DFT results

compound & space group & case & functional & remark & result \\
\hline
BiTlO$_{2}$ & P2/c & - & r²SCAN & - & ε$_{elec}$ from r2SCAN 5.43 \\
Si: silicon with 1 B and 1 C added, in charge state +1, structure 32946a & - & - & our DFT code (PBEsol) & - & energy referenced to the starting point 0.21 eV \\
NiBaAs & Pnma & (001) surface plane & RPBE & - & H adsorption energy (RPBE) 0.00 eV \\
4H polytype of SiC containing 10^19.2 Al dopant atoms/cm³ after 1600 °C growth in a 10^−1 bar hydrogen ambient with anion share 1 followed by annealing at 1200 °C & - & - & VASP (PBEsol with hybrid band edges) & hydrogen from H2 or its compound with the anion, whichever gives it the lower chemical potential & log10 of the hole concentration in cm⁻³ 16.80; log₁₀(compensating charge density/cm⁻³) 15.95; supersaturation in energy terms -0.162 eV \\
AlSbO$_{4}$ & P2$_{1}$2$_{1}$2 & - & r²SCAN+rVV10 & - & mass density 5.89 g cm⁻³; cohesive energy per atom 5.34 eV per atom \\
Rb$_{2}$GeSe$_{3}$ & C2/m & - & r²SCAN+rVV10 & - & mass density 3.96 g cm⁻³; E$_{compound}$ − E$_{competing}$ phases -24 meV/atom; cohesive energy per atom 3.33 eV per atom \\
Ir$_{6}$BaB$_{2}$ & P4/mmm & - & GGA-PBE & - & mass density 14.88 g cm⁻³; E$_{compound}$ − E$_{competing}$ phases 131 meV/atom; cohesive energy per atom 6.64 eV per atom; DOS at the Fermi level 0.83 per eV per atom \\
SiO2: α-quartz with 1 B, 1 Na and 1 H added, and 1 O removed, in charge state +2, structure aa67d4 & - & - & our DFT code (PBEsol) & - & energy referenced to the starting point -2.59 eV \\
Ca2 O6 Sc1 Ta1 & No. 14 & ion: Cu, by: interstitial, directions: 1 & r²SCAN (on a learned potential's structures, which DFT didn't relax again where its forces were small, with any size correction from that potential's own relaxations) & - & Cu interstitial migration barrier 0.49 eV \\
1:1:1 Br/H/OH-terminated Si(111) surface (ε = −2%) & - & - & VASP (PBE) & counted from the hydrogen-terminated face & induced surface stress Δσ$_{s}$ 0.0237 N/m \\
RhMgSb & Pnma & - & r²SCAN & - & mass density 7.12 g cm⁻³; E$_{compound}$ − E$_{competing}$ phases 88 meV/atom; cohesive energy per atom 3.75 eV per atom; DOS at the Fermi level 0.54 per eV per atom \\
Cu$_{4}$Br$_{3}$Cl & P$\bar{4}$3m & - & r²SCAN+rVV10 & - & formation energy per atom -0.37 eV per atom \\
Ca4SiN4 & P21/c & interstitial H & r²SCAN, against HSE06's band edges & - & deepest defect level measured from the nearest band edge 0.96 eV; donor transition level below the conduction band minimum 0.96 eV; acceptor ionisation energy (E$_{A}$ − E$_{V}$) 1.50 eV \\
AgPd$_{2}$Sc$_{3}$Gd$_{3}$ & P$\bar{6}$2m & - & GGA-PBE & - & largest atom-resolved magnetic moment 7.04 μB; μ$_{0M}$ 1.22 T; absolute spin polarisation at the Fermi level 27 %; min(E$_{non}$-FM) − E$_{FM}$ 2 meV per magnetic atom \\
Hf$_{11}$CaRb$_{2}$N$_{16}$ & P$\bar{3}$m1 & gap: HSE06, wavelength: 589, thickness: 500 & r²SCAN with independent particles and HSE06's gap, at 589 nm & - & sub-direct-gap refractive index n(589 nm) 2.67; optical birefringence at λ = 589 nm (provided ħω is below the direct bandgap) 0.317 \\
Ca2Si3 & Cmcm & (131) surface & r²SCAN & - & γ$_{surf}$ 0.69 J m-2 \\